Calculated properties

1. ZrSiO4 in F-43m: PBEsol lowest optical phonon frequency at Γ (imaginary shown as negative) 48.67 cm⁻¹, ⟨ε_∞⟩ 2.317; vs experiment: ZrSiO4 (phase not stated): electronic permittivity 3.8 (from refractive index squared)
2. tungsten molybdenum nitride (W2MoN3) in P-6m2, -1% biaxial strain parallel to (0001): PET-MAD-S 1.6 (machine-learned potential) lowest optical phonon frequency at Γ (imaginary shown as negative) 71.81 cm⁻¹
3. ordered Zn2Sn0.5Si0.5O4 in F-43m: PBE lowest optical phonon frequency at Γ (imaginary shown as negative) 69.06 cm⁻¹, extraordinary minus ordinary refractive index 0.000
4. nitratine (NaNO3) in R-3c: PBE lowest optical phonon frequency at Γ (imaginary shown as negative) 68.06 cm⁻¹, ⟨ε_∞⟩ 2.210, mean long-wavelength refractive index 1.487, extraordinary minus ordinary refractive index -0.225; vs experiment: refractive index 1.5 (nitratine, at 589 nm, mean refractive index), size of the birefringence 0.251 (soda-niter, single crystal, at 589 nm)
5. TaNb3CP3 in R3m: MACE-MPA-0 (machine-learned potential) lowest optical phonon frequency at Γ (imaginary shown as negative) 46.64 cm⁻¹
6. intermetallic Co2NiAl in C2/m: PET-OMat-S (machine-learned potential) lowest optical phonon frequency at Γ (imaginary shown as negative) 95.88 cm⁻¹
7. cesium yttrium titanium oxide (CsYTi2O6) in P4/mmm: SevenNet-0 (machine-learned potential) lowest optical phonon frequency at Γ (imaginary shown as negative) -241.8 cm⁻¹
8. tantalum titanium silicide (TaTiSi2) in Cmmm: PET-OMat-S (machine-learned potential) lowest optical phonon frequency at Γ (imaginary shown as negative) -31.81 cm⁻¹